When Li2BeGeO4 (No. 82) (metal: Li) is calculated with r2SCAN+rVV10, the reduction limit V_red (vs. Li) is 1.49 V, the theoretical Li capacity of the first reduction plateau is 168 mAh/g, the oxidative stability limit versus lithium is 3.75 V and the specific capacity for lithium removal in the first oxidation step is 336 mAh/g.
We ran HSEsol on sodium copper beryllium arsenide (Na2CuBe3As3) (No. 44) and found that its cell volume per atom is 16.0 Å³/atom.
When Th3Pd3Bi4 intermetallic (No. 220) is calculated with GGA-PBE, the calculated minimum direct band gap is 0.82 eV.
We ran HSE on NaBaAlF6 (P42/mmc) and found that its calculated E_g is 9.60 eV.